First-principles data

Compound & Space group & Functional & Remark & Result \\
\hline
Ba2AgZnN & P2_1/m, no. 11 & r2SCAN+rVV10 & - & V_zz at the N nucleus 1.60 ×10²¹ V/m²; asymmetry parameter of the electric field gradient at N 0.43; magnitude of the N quadrupole coupling constant 0.788 MHz; highest NQR transition frequency for N 0.675 MHz \\
Mg2AuZn & P2_1/m, no. 11 & r²SCAN & - & Au 5d contribution to N(E_F) in states per eV per Au atom 0.039; Zn 3d contribution to N(E_F) in states per eV per Zn atom 0.004 \\
MnPd6Ga2 & C2/m & r²SCAN & - & second-order elastic constant C11 215 GPa; second-order elastic constant C12 155 GPa; second-order elastic constant C13 114 GPa; second-order elastic constant C22 197 GPa; second-order elastic constant C23 143 GPa; second-order elastic constant C33 237 GPa \\
CSO3ClF3 & P2_1/c, no. 14 & r2SCAN+rVV10 & - & atomic volume 14.4 Å3/atom \\
C11H14N3O5P & P-1 & r2SCAN+rVV10 shifted to the HSE06 gap & - & static refractive index n(0) 1.68; clamped-ion dielectric permittivity ε(∞) 2.82; refractive index at 589 nm 1.71; long-wavelength birefringence 0.257; birefringence Δn at 589 nm 0.284; ν_d 35 \\
Sc2AuAlC & P4/mmm & r²SCAN & - & ρ × λ (worst axis) 13.5 ×10⁻¹⁶ Ω m² \\
ScNi6As4 & P-6m2 & r²SCAN & - & Sc 3d orbital occupancy per atom 2.0; E_F-referenced center of mass of the occupied Sc 3d partial DOS -2.88 eV; Ni 3d orbital occupancy per atom 8.9; E_F-referenced center of mass of the occupied Ni 3d partial DOS -2.37 eV; As 4s orbital occupancy per atom 1.6; E_F-referenced center of mass of the occupied As 4s partial DOS -12.64 eV \\
MnNpBr6 & R-3, no. 148 & r2SCAN+U & - & mean Bader charge on manganese atoms 1.39 e; mean Bader charge on neptunium atoms 2.18 e; mean Bader charge on bromine atoms -0.59 e \\
LaNi3Al2 & P6/mmm, no. 191 & r²SCAN & - & reflectance at 450 nm 46 %; reflectance at 550 nm 41 %; reflectance at 633 nm 55 %; reflectance at 650 nm 56 % \\
Ti2InSb3 & P-4m2, no. 115 & r²SCAN & - & atomic volume 21.9 Å3/atom \\
Y2GaTe & Cmcm, no. 63 & r2SCAN+rVV10 & - & formation enthalpy -1.21 eV atom⁻¹ \\
SrAg2P4O12 & P4/nbm, no. 125 & r2SCAN + spin-orbit coupling & - & r2SCAN gap with SOC 3.19 eV \\
TlAgPdF6 & P42nm & r²SCAN & - & mean Bader charge on thallium atoms 0.99 e; mean Bader charge on silver atoms 0.90 e; mean Bader charge on palladium atoms 1.83 e; mean Bader charge on fluorine atoms -0.62 e \\
Sc4RhPdCu2 & R-3m, no. 166 & r²SCAN & metallic, and in good metals electrons carry most of the heat & K/G 2.59; longitudinal elastic wave velocity (v_l) 5.24 km s⁻¹; v_t 2.65 km s⁻¹; average acoustic velocity 2.97 km s⁻¹; Θ_D 343 K; minimum lattice contribution to the thermal conductivity 0.88 W/(m·K) \\
Rb5CmO4 & Pmmn, no. 59 & r2SCAN+rVV10 & - & nearest-neighbour distance d(Cm–O) 2.21 angstrom; shortest Rb–O bond length 2.78 angstrom \\
Y2ZrNi9 & R-3m, no. 166 & r²SCAN & - & magnetic polarization J 0.11 T; P(E_F) -48 % \\